Computed values

Na5TlSe4 [P21/m]; r2SCAN+rVV10; Tl 6s PDOS per atom integrated over occupied states 1.2; barycentre of the filled part of the Tl 6s band referenced to the valence band edge Ev -6.02 eV; Tl 6p PDOS per atom integrated over occupied states 1.6; Se 4p PDOS per atom integrated over occupied states 5.0; barycentre of the filled part of the Se 4p band referenced to the valence band edge Ev -1.23 eV
Ca2CoIrO6 [P-1]; r2SCAN+U; Co 3d PDOS per atom integrated over occupied states 7.1; barycentre of the filled part of the Co 3d band referenced to the valence band edge Ev -2.87 eV; Ir 5d PDOS per atom integrated over occupied states 6.1; barycentre of the filled part of the Ir 5d band referenced to the valence band edge Ev -5.18 eV; O 2p PDOS per atom integrated over occupied states 5.1; barycentre of the filled part of the O 2p band referenced to the valence band edge Ev -3.15 eV
PbGaNpCl6 [P-31c]; r2SCAN+U; Np 6d PDOS per atom integrated over occupied states 1.6; Np 5f PDOS per atom integrated over occupied states 4.2; barycentre of the filled part of the Np 5f band referenced to the valence band edge Ev -0.36 eV; Cl 3p PDOS per atom integrated over occupied states 5.4; barycentre of the filled part of the Cl 3p band referenced to the valence band edge Ev -3.23 eV
BC9N2Br2Cl5F2 [P-1]; r2SCAN+rVV10; B 2p PDOS per atom integrated over occupied states 1.0; barycentre of the filled part of the B 2p band referenced to the valence band edge Ev -7.00 eV; C 2p PDOS per atom integrated over occupied states 2.4; barycentre of the filled part of the C 2p band referenced to the valence band edge Ev -5.70 eV; N 2p PDOS per atom integrated over occupied states 3.5; barycentre of the filled part of the N 2p band referenced to the valence band edge Ev -6.08 eV
Pb3SBr4 [P21/m]; r2SCAN+rVV10; Pb 6s PDOS per atom integrated over occupied states 2.0; barycentre of the filled part of the Pb 6s band referenced to the valence band edge Ev -6.87 eV; Pb 6p PDOS per atom integrated over occupied states 1.4; S 3p PDOS per atom integrated over occupied states 4.7; barycentre of the filled part of the S 3p band referenced to the valence band edge Ev -1.70 eV; Br 4p PDOS per atom integrated over occupied states 5.4
Sr2YAg [P4mm]; r2SCAN; Y 4d PDOS per atom integrated over occupied states 2.2; yttrium 4d band centre (filled states only, Fermi level at zero) -1.12 eV; Ag 4d PDOS per atom integrated over occupied states 9.8; silver 4d band centre (filled states only, Fermi level at zero) -5.04 eV
ZnScRhO4 [Imma]; r2SCAN; Zn 3d PDOS per atom integrated over occupied states 9.9; barycentre of the filled part of the Zn 3d band referenced to the valence band edge Ev -5.85 eV; Sc 3d PDOS per atom integrated over occupied states 1.2; barycentre of the filled part of the Sc 3d band referenced to the valence band edge Ev -4.48 eV; Rh 4d PDOS per atom integrated over occupied states 7.3; barycentre of the filled part of the Rh 4d band referenced to the valence band edge Ev -2.54 eV
La4NiPt3 [Pmm2]; r2SCAN; Pt 5d PDOS per atom integrated over occupied states 8.9; platinum 5d band centre (filled states only, Fermi level at zero) -3.48 eV
tin tetrafluoride [Ccce]; r2SCAN+rVV10; Sn 5s PDOS per atom integrated over occupied states 0.6; barycentre of the filled part of the Sn 5s band referenced to the valence band edge Ev -5.84 eV; Sn 5p PDOS per atom integrated over occupied states 0.7; barycentre of the filled part of the Sn 5p band referenced to the valence band edge Ev -3.50 eV; F 2p PDOS per atom integrated over occupied states 5.6; barycentre of the filled part of the F 2p band referenced to the valence band edge Ev -1.68 eV
dititanium carbide [Pbcn]; r2SCAN; Ti 3d PDOS per atom integrated over occupied states 2.8; titanium 3d band centre (filled states only, Fermi level at zero) -1.88 eV; C 2p PDOS per atom integrated over occupied states 3.4; carbon 2p band centre (filled states only, Fermi level at zero) -3.40 eV
BaAu4SnSb2 [P4/mmm]; r2SCAN+rVV10; Ba 5p PDOS per atom integrated over occupied states 6.0; barium 5p band centre (filled states only, Fermi level at zero) -13.99 eV; Au 5d PDOS per atom integrated over occupied states 9.7; gold 5d band centre (filled states only, Fermi level at zero) -4.73 eV; Sn 5s PDOS per atom integrated over occupied states 1.7; tin 5s band centre (filled states only, Fermi level at zero) -7.44 eV
Sc2PdZn5 [Cmcm]; r2SCAN; Sc 3d PDOS per atom integrated over occupied states 2.1; scandium 3d band centre (filled states only, Fermi level at zero) -1.90 eV; Pd 4d PDOS per atom integrated over occupied states 9.4; palladium 4d band centre (filled states only, Fermi level at zero) -3.46 eV; Zn 3d PDOS per atom integrated over occupied states 10; zinc 3d band centre (filled states only, Fermi level at zero) -7.54 eV